Calculated properties

When CdHgZn2Se2Te2 (space group Pc) (2 + 2 superlattice) is calculated with r²SCAN, the electron band mass is 0.07 m_0.

When PtNiFe4B6 (space group Amm2, no. 38) (1 + 1 superlattice) is calculated with PBE, the volume per atom is 8.4 Å3/atom.

We ran PBEsol on TaNbSi2C4 (space group P3m1) (1 + 1 superlattice) and found that its density is 6.441 g/cm³, its average nearest-neighbor distance is 1.956 Å, its lattice constant a is 3.204 Å, its unit-cell edge length c is 10.96 Å, its mean interatomic distance between tantalum and its 4 nearest neighbouring atoms is 2.071 Å and its mean interatomic distance between niobium and its 4 nearest neighbouring atoms is 2.072 Å.

When Pt3SnPbTeS (space group R3m) (1 + 1 superlattice) is calculated with MACE-MPA-0 (machine-learned potential), the C11 is 45.55 GPa, the C12 is 51.41 GPa, the C13 is 48.34 GPa, the C33 is 103.3 GPa, the C44 is -5.27 GPa and the max. Γ phonon freq. (computed cell) is 348.8 cm-1.